Calculated properties

zincblende BeS (F-43m); r2SCAN+D4; V/N: 14.3 Å³ per atom
HfPt2S3Se3 (P3m1); HISS; calculated lowest direct bandgap: 1.849 eV
Ca4Mg2BiAsSb2 (Pm); PBEsol; min. optical phonon freq. at Γ (imag. as negative): 57.51 cm-1
SrCaCdAsSb (Cmc21); PBEsol; min. optical phonon freq. at Γ (imag. as negative): 48.90 cm-1
Zr3Pt3GeSi2 (Imm2); r²SCAN; ΔE_f: -1.14 eV atom⁻¹
V3Mo5 (P4/mmm); HSE12s+SOC (remark: doubtful: the average over energy may be far from the value at the Fermi level itself, and can even change the other way); average DOS within approximately ±0.2 eV of the Fermi level: 0.476 states/eV per atom
BiSb3Te6 (Pm); r2SCAN+D3(BJ); average electron effective mass: 0.12 m₀
Cd2ZnF6 (P-3m1); PET-MAD-S 1.6 (machine-learned potential); elastic modulus C44: 31.70 GPa; ν_VRH: 0.394; longitudinal sound speed in the polycrystalline material: 4.848 km s⁻¹; transverse acoustic velocity v_T in polycrystalline form: 2.031 km s⁻¹; Debye temperature Θ_D from the average sound velocity: 303.5 K